First-principles data

At the linear response in PBEsol level, Mg2TiIn4 in I4/mmm shows an electron-phonon mass enhancement parameter λ of 0.26.

According to r2SCAN+U, Li2Mn3(BO3)3 in P1 has a theoretical density of 3.39 g/cm3 and a decomposition energy (negative if stable) of 57 meV per atom.

According to r2SCAN, ordered Hf0.75Zr0.25O2 in I-42m has a κ_ph,a (300 K, r2SCAN BTE) of 3.27 W/m-K, a b-axis lattice thermal conductivity at room temperature from the Boltzmann transport equation with r2SCAN of 3.27 W/m-K, a κ_L,c(300 K) from DFT (r2SCAN) + phonon BTE of 2.87 W/m-K, a r2SCAN BTE mean free path Λ_50 at 50% thermal conductivity accumulation at room temperature of 1.3 nm, an average lattice thermal conductivity κ_L at room temperature without isotope scattering (Boltzmann transport equation, r2SCAN) of 3.14 W/m-K and a 4-phonon to total scattering rate ratio for heat-carrying modes (phonon BTE, r2SCAN, 300 K) of 16.0 %.

At the HSE06 level, LiYSiO4 in P2_1/c shows a largest principal value of the lattice thermal conductivity tensor at room temperature (HSE06, phonon BTE) of 7.77 W/m-K.

According to r2SCAN0, BaY2F8 in C2/m has a net magnetic moment μ of 0.00 μ_B/atom.

At the HSE06 level, Ag3VO4 in C2/c shows a calculated electronic band gap of 2.36 eV.

At the r2SCAN level, Ta3S2 in Aem2 shows a K_0 of 129 GPa.

According to r2SCAN+rVV10, the (10-2) surface of BaPd2S4 in P21/m has a specific surface energy of 0.81 J/m2.

At the r2SCAN level, AcN in P63mc shows a theoretical density of 8.02 g/cm3, a decomposition energy (negative if stable) of -173 meV per atom and a cohesion energy of 5.45 eV atom⁻¹.

According to PBEsol, La10Sn4O3 in I4/mmm has a theoretical density of 7.09 g/cm3, a decomposition energy (negative if stable) of 27 meV per atom and a DOS(E_F) of 0.89 per eV per atom.

According to r2SCAN, Ca3GeO5 in P6_3mc has a theoretical density of 3.52 g/cm3, a decomposition energy (negative if stable) of 30 meV per atom and a cohesion energy of 5.57 eV atom⁻¹. In experiments on Ca3GeO5 (triclinic, P-1), the density is 3.55 g/cm³.

According to Meep, on r2SCAN, Ca3Rh4Ga4 in I-43m has an extinction ratio of the wire grid at 193 nm of 13.1 dB and a transmission of the wire grid at 193 nm of 24 %.

According to Meep, on r2SCAN with the gap of HSE06, Ca4RuO6 in R-3c has an extinction ratio of the wire grid at 365 nm of 2.4 dB and a transmission of the wire grid at 365 nm of 88 %.

According to HSE06, YInS3 in P2_1/m has a net magnetic moment μ of 0.00 μ_B/atom.

At the r2SCAN level, Sc4GeTe4 in C2/m shows a formation energy of -1.33 eV atom⁻¹.

According to r2SCAN, BaIn2F8 in C2/m has a κ_ph,a (300 K, r2SCAN BTE) of 3.06 W/m-K, a b-axis lattice thermal conductivity at room temperature from the Boltzmann transport equation with r2SCAN of 2.36 W/m-K, a κ_L,c(300 K) from DFT (r2SCAN) + phonon BTE of 3.47 W/m-K, a r2SCAN BTE mean free path Λ_50 at 50% thermal conductivity accumulation at room temperature of 11.1 nm, an average lattice thermal conductivity κ_L at room temperature without isotope scattering (Boltzmann transport equation, r2SCAN) of 2.94 W/m-K and a 4-phonon to total scattering rate ratio for heat-carrying modes (phonon BTE, r2SCAN, 300 K) of 6.8 %.

At the r2SCAN level, the La5Au2 (100) surface in C2/c shows a specific surface energy of 0.86 J/m2.

According to Boltzmann equation in PBEsol, TiV2O4 in Fd-3m (temperature: 300) has a mean frequency-normalised phonon broadening at room temperature from Boltzmann transport with the PBEsol functional of 6.09 % and an interband tunnelling share of κ_lat at room temperature (Boltzmann equation, PBEsol functional) of 24.38 %.

At the PBEsol level, ScSnO in P4/nmm shows a formation energy of -2.13 eV atom⁻¹.

According to r2SCAN+U, CaFeGe2O6 in C2/c has a K_0 of 109 GPa.

According to PBEsol, Li2HfWO6 in R3 has a formation energy of -2.63 eV atom⁻¹.

According to r2SCAN, Li2Ca2Ta3O10 in I4/mmm has a ħω_p,a of 3.09 eV, an ω_p,b of 3.09 eV and a plasma frequency along the c axis of 0.19 eV.

According to HSE06, Sr3P2O2S6 in P-3m1 has a net magnetic moment μ of 0.00 μ_B/atom.

According to HSE06, NaVO2(SeO4)·H2O in P21/c has a volume of 12.4 A^3/atom.